formula; symmetry; case; functional; remark; E − E(R3 ordering) [meV per atom]
aluminum gallium oxide (Al3GaO6); R-3, No. 148; R-3 order with 29% unlike pairs; LAK; doubtful: it includes the strain energy of another functional's geometry; 1.154
indium gallium oxide (In3GaO6); R-3, No. 148; R-3 order with 12% unlike pairs; PBE; -; 6.968
thallium indium vanadium oxide (TlInV2O6); R-3, No. 148; R-3 order with 0% unlike pairs; optB86b-vdW; doubtful: it includes the strain energy of another functional's geometry; 13.60
InGa3O6; R-3; R-3 order with 12% unlike pairs; SevenNet-l3i5 (machine-learned potential); -; 2.546
Sc3GaO6; R32; R32 order with 38% unlike pairs; r2SCAN; doubtful: it includes the strain energy of another functional's geometry; 0.156
Mg2TiSiO6; R-3, No. 148; R-3 order with 0% unlike pairs; HSE06; doubtful: it includes the strain energy of another functional's geometry; 3.726
Ga3AlO6; R32; R32 order with 38% unlike pairs; GFN1-xTB (tight binding); -; 2.262
scandium indium oxide (ScIn3O6); R32, No. 155; R32 order with 50% unlike pairs; WC; doubtful: it includes the strain energy of another functional's geometry; 1.136